formula & space group & theory & quadrupole coupling size (Ti) [MHz] & highest NQR line (Ti) [MHz] \\
\hline
La2TiRh4Ge3 & #115 & DFT-r2SCAN & 14.1 & 3.02 \\